Computed values

With r2SCAN+U, we obtain for Sr2NbMoO6 (space group P2_1/c) an electric field gradient (EFG) Vzz at strontium nuclei of -3.75 ×10²¹ V/m², a (Vxx − Vyy)/Vzz at the Sr site of 0.92, a Sr quadrupolar coupling magnitude of 27.6 MHz, a highest-frequency Sr NQR line of 4.27 MHz, an electric field gradient (EFG) Vzz at niobium nuclei of 0.56 ×10²¹ V/m² and a (Vxx − Vyy)/Vzz at the Nb site of 0.79. With r²SCAN, we obtain for Y2Co3IrP4 (space group P-4m2) a relative change in magnetic moment per unit volumetric strain, (dM/M)/(dV/V) of 11.9 and a B of 170 GPa. Calculations on Ba2PtUS6 (space group I4/m) with r2SCAN+SOC yield a SOC-induced valence-band spin splitting of 0.00 meV, a k-linear spin-splitting coefficient of the valence band of 0.00 eV Å, an energy separation of the spin-split conduction bands of 0.00 meV and a conduction-band spin-splitting coefficient α of 0.00 eV Å. With r²SCAN, we obtain for Ca2Pt4Al3 (space group Cmce) a ⟨V_Bader⟩(Ca) of 12.5 Å^3, a ⟨V_Bader⟩(Pt) of 28.7 Å^3 and a ⟨V_Bader⟩(Al) of 6.8 Å^3. With r²SCAN, we obtain for WMo3 (space group Cmcm) a W 5d orbital occupancy per atom of 4.8, an occupied W 5d band center relative to the Fermi level of -3.05 eV, a Mo 4d orbital occupancy per atom of 5.2 and an occupied Mo 4d band center relative to the Fermi level of -2.99 eV. Calculations on Ag2PbThBr8 (space group P-1) with r2SCAN+rVV10 yield a ΔHf of -1.17 eV atom⁻¹. Calculations on AgPtAsS2 (space group Cmc2_1) with HSE06 yield a calculated bandgap of 0.71 eV. With r²SCAN, we obtain for Y2GaSi2 (space group P4/mbm) a modulus of rigidity of 46.8 GPa, a modulus of elasticity of 117 GPa, a Poisson's ratio of 0.25, a crystal density of 4.91 g/cm^3, a B of 75.7 GPa and a universal elastic anisotropy (AU) of 1.8.